First-principles data

Cd2SSe (space group P3m1, trigonal); PBE; volume 28.4 Å³ per atom
TlAlSe2 (space group I4/mcm, tetragonal), ε_biax = +0.75% in the (100) plane; PET-MAD-S 1.6 (machine-learned potential); volume 26.8 Å³ per atom